First-principles data

Within DD-r2SCAN + one-dimensional multiphonon theory with HSE06 coupling, a substitutional chromium impurity at the titanium site in anatase titanium dioxide (#141) (total magnetic moment 1 μB for q = +1 and 2 μB for q = 0) (remark: other routes probably dominate; such values missed their lab check badly, and real capture can be far faster) is found to have a direct multiphonon capture cross-section at 300 K (electron capture at charge +1) of 6.1e-20 cm².

A complex of the silicon self-interstitial and a substitutional germanium impurity in diamond cubic silicon (total magnetic moment 0 μB for q = +2 and 1 μB for q = +1) was studied in HSE06 + one-dimensional multiphonon theory (remark: one charge is never the lowest (negative U); such values missed their lab check badly, and real capture can be far faster), where its direct multiphonon capture cross-section at 300 K (hole capture at charge +1) equals 3.2e-18 cm², its direct multiphonon capture cross-section at 150 K (hole capture at charge +1) equals 2.3e-19 cm², its direct multiphonon capture cross-section at 450 K (hole capture at charge +1) equals 1e-17 cm², its direct multiphonon capture coefficient at 300 K (hole capture at charge +1) equals 4.9e-11 cm³/s and its activation energy of the capture cross-section near 300 K (hole capture at charge +1) equals 0.09 eV.

Within HISS + one-dimensional multiphonon theory with HSE06 coupling, a substitutional rhenium impurity at the tungsten site in 2H-tungsten diselenide (total magnetic moment 0 μB for q = +1 and 1 μB for q = 0) (remark: the carrier changes its orbital on the way; from an extrapolated curve; such values missed their lab check badly, and real capture can be far faster) is found to have a direct multiphonon capture cross-section at 300 K (electron capture at charge +1) of 3e-14 cm².

A complex of a vacant oxygen site and a substitutional tungsten impurity at the hafnium site in baddeleyite-type hafnium oxide (on O bonded to 3 Hf at 2.08 Å on average, magnetization 2 μB per cell at charge 0 and 3 μB per cell at charge -1, not the lowest-energy form at charge 0) was studied in DD-r2SCAN + one-dimensional multiphonon theory with HSE06 coupling (remark: such values missed their lab check badly, and real capture can be far faster), where its direct multiphonon capture cross-section at 300 K (electron capture at charge 0) equals 3.7e-16 cm².

The nitrogen self-interstitial in wurtzite aluminum nitride (total magnetic moment 1 μB for q = +2 and 2 μB for q = +1) was studied in HISS + one-dimensional multiphonon theory with HSE06 coupling (remark: other routes probably dominate; depends on where the coupling is taken; such values missed their lab check badly, and real capture can be far faster), where its direct multiphonon capture cross-section at 300 K (hole capture at charge +1) equals 2.8e-20 cm².

Within r2SCAN + one-dimensional multiphonon theory with HSE06 coupling, a substitutional chromium impurity at the aluminum site in zinc blende aluminum arsenide (#216) (total magnetic moment 2 μB for q = +1 and 3 μB for q = 0) (remark: may be a broken-symmetry spin state; from an extrapolated curve; such values missed their lab check badly, and real capture can be far faster) is found to have a direct multiphonon capture cross-section at 300 K (hole capture at charge 0) of 2e-15 cm².

Within HISS + one-dimensional multiphonon theory with HSE06 coupling, a complex of a substitutional tungsten impurity at the indium site and a substitutional fluorine impurity at the oxygen site in monoclinic IGZO (InGaZnO4) (#10) (cation-ordered cell, In site with 6 O neighbours (mean In–O 2.19 Å), O site with 1 Ga + 3 In neighbours (mean 2.15 Å), total moment 1 μB at q = +3 and 2 μB at q = +2) (remark: the pair isn't bound at some charges; other routes probably dominate; such values missed their lab check badly, and real capture can be far faster) is found to have a direct multiphonon capture cross-section at 300 K (electron capture at charge +3) of 1.4e-15 cm².

A complex of hydrogen in an interstitial position and a substitutional magnesium impurity at the aluminum site in corundum (alumina) (total magnetic moment 2 μB for q = +2 and 1 μB for q = +1) was studied in r2SCAN + one-dimensional multiphonon theory with HSE06 coupling (remark: it has rearranged away from the named sites; one charge is never the lowest (negative U); one charge would lose its carrier to a band; such values missed their lab check badly, and real capture can be far faster), where its direct multiphonon capture cross-section at 300 K (hole capture at charge +1) equals 6.1e-22 cm².